DFT results

DFT-r2SCAN gives an O atom (bonded to 3 In and 1 Zn at 2.05 to 2.15 Å) in a-InGaZnO4 (low density, 5.53 g/cc) (defect-free, quenched sample 6) (remark: such values missed their lab check; a learned potential made the glass) a quadrupole coupling C_Q of ¹⁷O of -2.94 MHz and a field-gradient asymmetry η of 0.16.